DFT results

## KNa<sub>2</sub>YCl<sub>6</sub> (R3), substitutional Te impurity at the Cl site (Te<sub>Cl</sub>) (site 1 of 2), site fraction 1/18
TASK results
net spin magnetic moment per cell: 1 μ_B
maximum spin magnetic moment on a single atom: 0.504 μ_B

## Mg<sub>2</sub>Ir<sub>3</sub>Zn<sub>6</sub> (C2/m), neutral Ir monovacancy (V<sub>Ir</sub>) (next to 2 Mg and 10 Zn), 33-atom simulation cell
HSE results
near-Fermi-level density of states (DOS, window half-width ≈ 0.4 eV): 0.304 states/eV per atom

## Hf<sub>6</sub>C<sub>5</sub>O (C2/m), neutral Hf monovacancy (V<sub>Hf</sub>) (site 1 of 2), 36-atom simulation cell
r2SCAN+SOC results
near-Fermi-level density of states (DOS, window half-width ≈ 0.4 eV): 0.150 states/eV per atom

## Ga<sub>3</sub>AsSb<sub>2</sub> (Pmm2)
HISS+SOC results
calculated width of the largest electronic gap close to E<sub>F</sub>: 0.702 eV
calculated HOMO-LUMO energy gap ΔE<sub>HL</sub>: 0.702 eV

## Pd<sub>12</sub>CuSn<sub>6</sub> (R-3), neutral N in an interstitial position (N<sub>i</sub>), 38-atom simulation cell
r2SCAN-L results
near-Fermi-level density of states (DOS, window half-width ≈ 0.4 eV): 0.363 states/eV per atom

## Pb4Sn2STe5 (P3m1), Bi substituting for Te (site 3 of 5), 1 in 20
rev-vdW-DF2 results
remark: doubtful: it includes the strain energy of another functional's geometry
substitution energy E<sub>sub</sub>: 1.20 eV

## Ca3Ni2Sn4 (C2/m), Sb substituting for Sn (9-fold site), 1 in 16
r2SCAN+rVV10 results
near-Fermi-level density of states (DOS, window half-width ≈ 0.4 eV): 0.489 states/eV per atom

## (110)-oriented NbMoCr<sub>2</sub>C<sub>2</sub> surface (P4mm), 6.5 Å thin film
r²SCAN results
mean nearest-neighbor separation: 2.009 Å
slab thickness between the outermost nuclei: 4.681 Å
shortest interatomic contact: 1.934 Å